Computed values

When NbH3Cp adsorbed on Si-terminated NbSi2(10-12) is calculated with rev-vdW-DF2 (remark: the surface itself rearranges), the longest Nb-H bond length within the adsorbate is 2.02 Å.